Simulation summary

formula & system & theory & remark & minimum energy thermochemically required for the reaction at 0 K [eV] \\
\hline
gas-phase dissociative electron attachment e⁻ + CNMe → NMe + C⁻ & parent molecule: methyl isocyanide & B2GP-PLYP-D3(BJ)//ωB97X-D3(BJ) & not checked against measurements & 7.52 \\